Computed values

GaAl$_{2}$InP$_{3}$As (space group Pm) by DFT-PBEsol → formation energy -0.40 eV/atom
In$_{4}$Au$_{2}$LuY (space group Amm2) by DFT-PBEsol → formation energy -0.53 eV/atom
PbBaO$_{2}$ (space group P4/mmm) by r2SCAN+rVV10 → formation energy -1.97 eV/atom
AgNb$_{4}$ (space group I4/m) by DFT-PBEsol → formation energy 0.17 eV/atom